Formula; Symmetry; Case; Functional; Remark; Result
Mn₆Zn₂BN; P4/mmm, no. 123; -; GGA-PBE; -; "density of states within about 0.2 eV of the Fermi level 0.643 states/eV per atom; spin polarisation near the Fermi level -29.67 %; largest spin moment on one atom 2.223 μB"
WMo₄; Fmmm, no. 69; -; GGA-PBEsol; -; density of states within about 0.2 eV of the Fermi level 0.594 states/eV per atom
HfTiNbN3; I4mm; +1% uniaxial strain along [110]; rev-vdW-DF2; -; "density of states within about 0.2 eV of the Fermi level 0.365 states/eV per atom; energy relative to the unstrained cell 1.818 meV/atom; uniaxial stress, positive in tension 5.612 GPa"
Rh₃Ge; Pm-3m, no. 221; -; revTPSS; -; "density of states within about 0.2 eV of the Fermi level 1.201 states/eV per atom; mean Fermi velocity 2.379 10⁵ m/s"
In₄P₃Cl₃; P-1, no. 2; +2% (001) biaxial strain, out-of-plane dimension fixed; optB88-vdW; -; "density of states within about 0.2 eV of the Fermi level 0.409 states/eV per atom; energy relative to the unstrained cell 5.031 meV/atom; mean in-plane stress, positive in tension 1.411 GPa"
Ni₂Ge; P6₃/mmc, no. 194; -; BLYP; -; density of states within about 0.2 eV of the Fermi level 0.675 states/eV per atom
TiTaFe₂; Fm-3m, no. 225; -; r²SCAN; doubtful; "density of states within about 0.2 eV of the Fermi level 0.576 states/eV per atom; mean Fermi velocity 4.141 10⁵ m/s; spin polarisation near the Fermi level 47.57 %; shear modulus (Hill average) 91.56 GPa; Young's modulus (Hill average) 232.7 GPa; elastic constant C11 311.5 GPa"
MoReS₃Te; P3m1, no. 156; (0001)-plane biaxial strain: -1.5%; GGA-PBE; -; density of states within about 0.2 eV of the Fermi level 0.303 states/eV per atom
LiSb₂GaSe₅; P3m1, no. 156; -; optB88-vdW; -; density of states within about 0.2 eV of the Fermi level 0.202 states/eV per atom
TiAlAs; Fdd2, no. 43; (001)-plane biaxial strain: +3.6%; GGA-PBEsol; -; density of states within about 0.2 eV of the Fermi level 0.387 states/eV per atom
A15 Nb₃Ga; -; -; GGA-PBEsol; -; density of states within about 0.2 eV of the Fermi level 1.491 states/eV per atom
BiSc₂InN₄; P4/mmm, no. 123; (001)-plane biaxial strain: +2%; GGA-PBEsol; -; "density of states within about 0.2 eV of the Fermi level 0.141 states/eV per atom; energy relative to the unstrained cell 10.15 meV/atom; mean in-plane stress, positive in tension 6.143 GPa"